PBEsol predicts that hafnium-site niobium (Nb$_{\mathrm{Hf}}$) in Ru$_{7}$Hf$_{4}$Ge$_{6}$ [#229] (1 in 8) has an energy of substitution of 1.26 eV. r²SCAN predicts that copper-site tin (Sn$_{\mathrm{Cu}}$) in infinite-layer CuCaO$_{2}$ (8.33% Sn) has a near-Fermi-level density of states (DOS, window half-width ≈ 0.4 eV) of 0.141 states/eV per atom. r²SCAN gives a (11-20) slab of ZnHg$_{2}$Se$_{3}$ [#156] (8.4 Å film) an ionisation energy of 5.71 eV. r²SCAN+D3(BJ)-ATM gives a (11-20) slab of Cd$_{3}$STe$_{2}$ [#156] (6.6 Å film) an E$_{vac}$ − E$_{CBM}$ of 3.74 eV. PBEsol predicts that the (110) surface of UNi2In [Fm-3m] (4.5 Å film) has a near-Fermi-level density of states (DOS, window half-width ≈ 0.2 eV) of 2.481 states/eV per atom, a spin polarization around the Fermi energy of 71.74 % and a max. atomic spin moment m$_{s}$ of 1.793 Bohr magnetons. r²SCAN predicts that silicon-site zinc (Zn$_{\mathrm{Si}}$) in chalcopyrite MgSiP$_{2}$ (1 in 16) has an a of 5.744 Å, a unit-cell edge length c of 10.15 Å, an average bond length at the dopant site (4 nearest neighbors) of 2.351 Å and a change in average atomic volume of 0.336 %. MACE-MPA-0 (machine-learned potential) gives barium-site sodium (Na$_{\mathrm{Ba}}$) in Nb$_{5}$Ba$_{2}$O$_{9}$ [#123] (1 in 4) an energy of substitution of 1.87 eV. rVV10 predicts that In substituting for Cd (site 1 of 2) in MgCd2Sn3O6 [P1] (1 in 4) (remark: doubtful: it relaxed to a cell whose proportions differ from the given one's by over 8%) has a theoretical largest energy gap near the Fermi level of 0.923 eV and a theoretical energy separation between the highest filled and lowest empty states of 0.000 eV. LDA predicts that a (100) slab of W$_{4}$TaTi [#65] (8.9 Å film) has a workfunction of 4.93 eV. r²SCAN gives Pt substituting for Ni in CoPd2Ni [P-6m2] (1 in 9) a near-Fermi-level density of states (DOS, window half-width ≈ 0.4 eV) of 0.987 states/eV per atom, a spin polarization around the Fermi energy of -70.98 %, a total magnetization of the cell of 31.96 Bohr magnetons and a max. atomic spin moment m$_{s}$ of 2.232 Bohr magnetons. RS-DDH gives a neutral vacant arsenic site (Vac$_{\mathrm{As}}$) in Fr$_{2}$GeAs$_{2}$ [#15] (30-atom cell) a total magnetization of the cell of 1 Bohr magnetons and a max. atomic spin moment m$_{s}$ of 0.145 Bohr magnetons. v2-sregTM predicts that a (001) slab of Sc$_{2}$SbSe [#59] (20.7 Å film) has a workfunction of 4.53 eV.